DFT results

We ran r2SCAN+rVV10 on the (0 1 -1) surface of Dy12Ge5S28 (P1) and found that its surface energy is 0.78 J/m2.
When the (1 0 0) surface of As2Se2S (Pnma) is calculated with r2SCAN+rVV10, the surface energy is 0.22 J/m2.
When the (-221) surface of W11Al4 (P-1) is calculated with r2SCAN, the surface energy is 2.84 J/m2.
When Rb2PbO2 (P-1) is calculated with r2SCAN, the V/N is 25.3 A^3/atom.